First-principles data

crystal, system, theory, remark, potential energy relative to the slab at rest and the projectile at infinity [eV]
"α-quartz SiO2(0001) with 9.7 geminal silanols per nm², Cl-substituted at 6.3 OH sites per nm²", "one impact of a neutral 50 eV Ar atom, incident along the normal, aimed at a point 0.1 Å from the highest Si atom, on a line that passes 1.97 Å from Cl 2.7 Å above the top and 1.32 Å from H 1.7 Å above the top, slab at 0 K, at the moment of the greatest force on the projectile", RPBE on r²SCAN geometries, "not checked against measurements; one trajectory, not a mean", 21.96
"reconstructed β-Si3N4(0001) surface, free of adsorbates", "one impact of a neutral 25 eV C atom, incident along the normal, on a line that passes 1.78 Å from N 0.8 Å below the top and 0.46 Å from Si 1.9 Å below the top, slab at 0 K, at the moment of the greatest force on the projectile", r²SCAN+rVV10 on r²SCAN geometries, "not checked against measurements; one trajectory, not a mean", 16.25
bare (111) face of Cu, "one impact of a neutral 50 eV Ar atom, incident at 30° from the normal, on a line that passes 0.53 Å from Cu at the top and 1.92 Å from Cu at the top, slab at 0 K, at the moment of the greatest force on the projectile", RPBE on r²SCAN geometries, "not checked against measurements; one trajectory, not a mean", 29.64
bare TiN(100) slab, "one impact of a neutral 15 eV Ar atom, incident along the normal, aimed at a point 0.1 Å from the highest Ti atom, on a line that passes 0.10 Å from Ti 0.2 Å below the top and 0.10 Å from N 2.2 Å below the top, slab at 0 K, at the moment of the greatest force on the projectile", DFT-r2SCAN, "not checked against measurements; one trajectory, not a mean", 9.86